Simulation summary

- CsTi₃Sb₃ (space group C2/m, monoclinic): r2SCAN+rVV10 (remark: the magnetic order is undecided) net spin moment 0.00 μB/atom
- Zr₂O₂SeS (space group P2₁, monoclinic): hybrid DFT (HSE06) calculated E_g (direct) 3.80 eV
- BeGe₂₀Si₁₀N₄₀ (space group Pm, monoclinic), (100) surface: DFT (r2SCAN) E_surf 1.87 J m⁻²
- Cu6Hg3As4S12 (space group R3), (25-70) surface: DFT (r2SCAN) (remark: may be polar) E_surf 0.37 J m⁻²
- YOCl (space group Pmmn): DFT (r2SCAN) calculated energy gap 5.63 eV
- CaTh(AsO₄)₂ (space group I4̄, tetragonal): DFT (r2SCAN) average volume per atom 12.4 Å^3/atom
- Sr8Co15MoO32 (space group Pm): r2SCAN+U density ρ 5.05 g cm⁻³, decomposition energy ΔE_d (compound minus competing phases) 117 meV per atom
- Li₈BaPt₄ (space group I4/mmm, tetragonal), (110) surface: DFT (r2SCAN) E_surf 0.66 J m⁻²
- Ta₃Ga (space group P4/nmm, tetragonal): DFT (r2SCAN) density ρ 14.52 g cm⁻³, cohesive energy E_c 6.70 eV atom⁻¹, total density of states (TDOS) at E_F 0.94 per eV per atom
- Ba₂Ti₇O₁₀ (space group I4/mmm, tetragonal): DFT (r2SCAN) average volume per atom 12.8 Å^3/atom
- Hf₅BN₃ (space group P3m1, trigonal): DFT (r2SCAN) density ρ 13.01 g cm⁻³, cohesive energy E_c 7.29 eV atom⁻¹, total density of states (TDOS) at E_F 0.244 per eV per atom
- AgZnBeAlTe4 (space group Pc): r2SCAN+rVV10 density ρ 5.42 g cm⁻³, decomposition energy ΔE_d (compound minus competing phases) 18 meV per atom, cohesive energy E_c 3.24 eV atom⁻¹
- Ta4AgSe2 (space group I4/mmm): a learned potential, on slabs that it relaxed and DFT didn't Wulff-averaged surface energy from slabs optimized by a machine learning interatomic potential without DFT relaxation 0.99 J m⁻², percentage area of the dominant form in the equilibrium habit, from slabs optimised with a machine-learned interatomic potential and not DFT 43 %, flatness of the equilibrium crystal shape from slabs relaxed with a machine-learning potential rather than DFT 2.46, elongation of the equilibrium crystal shape from slabs relaxed with a machine-learned potential rather than DFT 1, ECS sphericity from MLFF-relaxed slabs without DFT relaxation 0.81
- Hf₂B₂O₇ (space group Pnma, orthorhombic): hybrid DFT (HSE06) average volume per atom 9.7 Å^3/atom
- Ca₂AgCd₃As₄ (space group P6̄m2, hexagonal): DFT (r2SCAN) density ρ 5.55 g cm⁻³, decomposition energy ΔE_d (compound minus competing phases) 89 meV per atom, cohesive energy E_c 2.78 eV atom⁻¹, total density of states (TDOS) at E_F 0.30 per eV per atom
- Zn26PtO27 (space group I4/mmm): r2SCANh calculated energy gap 1.36 eV
- Ni₃ZnSi₄As (space group C2/c, monoclinic): DFT (r2SCAN) average volume per atom 13.6 Å^3/atom
- Cs2Ni5Mn2Al2O14 (space group P-1): r2SCAN+U+rVV10 average volume per atom 12.9 Å^3/atom
- Be₄GeSi₂BC₃N (space group R3m, rhombohedral), hydrogen interstitial: the study of a defect (r2SCAN, against HSE06's band edges) mid-gap defect formation energy in the most favourable chemical-potential limit 1.85 eV
- CsCaAlTe₃ (space group Cmcm, orthorhombic): r2SCAN+rVV10 density ρ 4.32 g cm⁻³, decomposition energy ΔE_d (compound minus competing phases) 27 meV per atom, cohesive energy E_c 3.66 eV atom⁻¹
- ZnInO(PO4) (space group Pnnm): r2SCAN+rVV10 G-modulus 40 GPa, Young modulus 103 GPa
- ReCo₂Ni₂ (space group C2/m, monoclinic): DFT (r2SCAN) bulk modulus B 255 GPa
- Ge₃SiO₈ (space group P3₂21, trigonal): HSE06 (on a learned potential's structures, which DFT didn't relax again where its forces were small, with any size correction from that potential's own relaxations, and in HSE06's lattice) (remark: here with no correction for the supercell's size) 3D migration barrier of interstitial H (HSE06) 0.30 eV
- Ta₃CdP₂S₂ (space group P6̄2m, hexagonal): DFT (r2SCAN) E_f -0.99 eV atom⁻¹
- Mo₃As (space group P4/nmm, tetragonal): DFT (r2SCAN) bulk modulus B 170 GPa
- TlYMgS3 (space group Cmcm): r2SCAN+rVV10 G-modulus 15 GPa, Young modulus 39 GPa
- Rh₄IrCd₂SiB₂ (space group P4/mbm, tetragonal): DFT (r2SCAN) G-modulus 90 GPa, Young modulus 239 GPa
- BaZn₄S₅ (space group P2₁3, cubic): hybrid DFT (HSE06) calculated energy gap 3.14 eV
- CaGaF₅ (space group C2/c, monoclinic): r2SCAN+rVV10 density ρ 3.52 g cm⁻³, cohesive energy E_c 4.89 eV atom⁻¹
- Na₂Ca₆Mn₈Si₁₅H₃O₄₂(BO₃) (space group P1, triclinic), (11̄0) surface: r2SCAN+U E_surf 0.84 J m⁻²
- orthorhombic antimony triselenide: HSE06+D3 calculated energy gap 0.99 eV [lab value: band gap 1.15 eV]
- KTh2(PO4)3 (space group R-3c): hybrid DFT (HSE06) calculated E_g (direct) 6.73 eV, calculated E_gap with SO coupling 6.73 eV